First-principles data

Within r2SCAN+rVV10, a gain peak (mostly the antisymmetric C-H stretch of CH3 bonded to Si) in the infrared difference spectrum (after less before, reacting groups only, field normal to the surface, 20 cm-1 line width) of the step Si-H* + SiMe3(NMe2) → Si-SiMe3* + HNMe2 on H/Si(110) at 1 ML coverage (one H atop each surface Si) (simulation cell of 1.3 nm²) (remark: not checked against measurements; the product may have lower forms) is found to have an IR intensity gained per cell (single-line equivalent at equal height) of 13 km/mol.
A gain peak (mostly the antisymmetric C-H stretch of CH3 bonded to Si) in the infrared difference spectrum (after less before, reacting groups only, field normal to the surface, 20 cm-1 line width) of the step N-H* + SiMe3(NMe2) → N-SiMe3* + HNMe2 on β-Si3N4(10-10) with surface densities of 4.5 nm⁻² for NH2 and 4.5 nm⁻² for NH (simulation cell of 1.3 nm²) was studied in r2SCAN+rVV10 (remark: not checked against measurements; the product may have lower forms), where its IR intensity gained per cell (single-line equivalent at equal height) equals 15 km/mol.
Within r2SCAN+rVV10, a gain peak (mostly the O-C stretch of CH3 bonded to O; the higher in wavenumber of 2 such) in the infrared difference spectrum (after less before, reacting groups only, field normal to the surface, 20 cm-1 line width) of the step O-H* + O-Hf(OMe)3* → (O)2Hf(OMe)2* + MeOH (earlier: Hf(OMe)4 monomer binds at O-H and loses OMe as MeOH) on amorphous SiO2 surface model (OH coverage = 4.1 nm⁻²) (simulation cell of 1.5 nm²) (remark: not checked against measurements; one small patch, and a learned potential made the glass; the product may have lower forms) is found to have an IR intensity gained per cell (single-line equivalent at equal height) of 320 km/mol.
A gain peak (mostly the O-H stretch of hydrogen-bonded OH bonded to two Hf; the highest in wavenumber of 3 such) in the infrared difference spectrum (after less before, reacting groups only, field normal to the surface, 20 cm-1 line width) of the step O-H* + TaCl5 → O-TaCl4* + HCl on hydroxylated monoclinic HfO2(-111), with 2.3 terminal OH and 2.3 bridging OH per nm² (1.3 nm² cell) was studied in r2SCAN+rVV10 (remark: not checked against measurements; the product may have lower forms), where its IR intensity gained per cell (single-line equivalent at equal height) equals 260 km/mol.
Within r2SCAN+rVV10, a gain peak (mostly the antisymmetric C-H stretch of CH3 bonded to Si) in the infrared difference spectrum (after less before, reacting groups only, field normal to the surface, 20 cm-1 line width) of the step SiH3CH3(g) → SiH2CH3* + H* (at the two atoms of one dimer (bare Si and bare Si)) on clean Si0.5Ge0.5(001)(2×1) (simulation cell of 2.5 nm²) (remark: not checked against measurements; the product may have lower forms) is found to have an IR intensity gained per cell (single-line equivalent at equal height) of 3.1 km/mol.
Within r2SCAN+rVV10, a gain peak (mostly the O-H stretch of hydrogen-bonded OH bonded to Ga and In) in the infrared difference spectrum (after less before, reacting groups only, field normal to the surface, 20 cm-1 line width) of the step O-SiH3* + H2O → O-SiH2(OH)* + H2 (earlier: SiH3(NiPr2) binds at O-H and loses NiPr2 as HNiPr2) on amorphous InGaZnO4 surface model (OH coverage = 6.9 nm⁻²) (simulation cell of 1.2 nm²) (remark: not checked against measurements; one small patch, and a learned potential made the glass; the product may have lower forms) is found to have an IR intensity gained per cell (single-line equivalent at equal height) of 14 km/mol.